Calculated properties

- LaIrPO in P4/nmm: r²SCAN La 5d PDOS per atom integrated over occupied states 1.4, centroid of the occupied La 5d PDOS (E_F = 0) -4.55 eV, La 4f PDOS per atom integrated over occupied states 0.2, centroid of the occupied La 4f PDOS (E_F = 0) -3.58 eV, Ir 5d PDOS per atom integrated over occupied states 7.8, centroid of the occupied Ir 5d PDOS (E_F = 0) -4.32 eV
- LiTlTeSe₃ in Cmcm: r²SCAN+rVV10 density of states at the Fermi level 0.14 per eV per atom
- Sr₂Cu₂Ga in C2/c: r²SCAN interband contribution to ε_2 at 3 eV 5.1, interband contribution to ε_2 at 5 eV 4.6
- CaPtSi2 in Cmcm: r²SCAN ρλ along the worst axis 28.4 ×10⁻¹⁶ Ω m²
- Sr₂YbReO₆ in Fm-3m: r²SCAN net magnetization 0.10 Bohr magnetons per atom
- BaGa₂As₂O₇ in R32: r²SCAN shifted to the HSE06 gap refractive index for 589 nm light polarised normal to the c axis 1.79, n_c(589 nm) 1.73
- Rh₅Cu₂GaB₂ in P4/mbm: r²SCAN Rh 4d contribution to N(E_F) in states per eV per Rh atom 0.66, Cu 3d contribution to N(E_F) in states per eV per Cu atom 0.39, Ga 4s contribution to N(E_F) in states per eV per Ga atom 0.033, Ga 4p contribution to N(E_F) in states per eV per Ga atom 0.19, B 2p contribution to N(E_F) in states per eV per B atom 0.14
- C₁₀H₂₂O₄ in P2₁/c: r²SCAN+rVV10 shifted to the HSE06 gap RI (long-wavelength limit) 1.57, clamped-ion dielectric permittivity ε(∞) 2.46, index of refraction at 589 nm 1.58, birefringence in the long-wavelength limit 0.034, birefringence at a wavelength of 589 nm 0.035, Abbe coefficient 77
- Bi2CoPtO8 in Cmmm: r²SCAN+U log-log slope of magnetic moment versus volume 0.22, bulk modulus under hydrostatic loading 172 GPa
- Sc₃TiRu₄ in R-3m: r²SCAN CIE 1976 lightness 75, a* -2, CIELAB b* (+ yellow, − blue) -1, CIELAB chroma C* 3
- Sc₈CAs₃S₃ in R-3m: r²SCAN avg. Im ε_inter for λ from 800 to 2500 nm 10
- Rb3SrNi2F9 in P-3m1: r²SCAN+U in-plane electron effective mass m*_ab 17 m_0